DFT results

compound  symmetry  case  method  remark  result
Ni6HfSi4  #187  neutral interstitial H, 33-atom cell, from the pure elements  r2SCAN  -  formation energy 0.73 eV
HgCd2SSe2  #156  (11-20) slab, 6.4 Å film  vdW-DF-cx  -  calculated band gap 1.20 eV
Au3Sn4  C2/m  (100) surface, 3.8 Å film  HSEsol  doubtful: it includes the strain energy of another functional's geometry  surface energy 0.86 J/m²
Sn3Au3CuIn2  #156  neutral In vacancy (4-fold site), 36-atom cell, from the pure elements  r2SCAN  -  formation energy 0.76 eV